Computed values

* otherwise H-covered Si(110), reaction C2H2(g) → C2H2* (addition to dangling bonds; one C atom bonds to each site) at two top atoms that surface each other across a trough (bare Ge and bare Ge), 1.25 nm² cell: RPBE//r2SCAN+rVV10 (remark: not checked against measurements) E_ads before reaction (negative = bound) 0.09 eV, reaction energy relative to the separated reactants -1.46 eV